Calculated properties

## MnSb [P63/mmc], (11-20) surface, 6.0 Å film
PBEsol results
avg. NN distance rNN: 2.658 Å
extent of the slab's atomic coordinates along the surface normal: 4.099 Å
minimum atomic pair distance r_min: 2.628 Å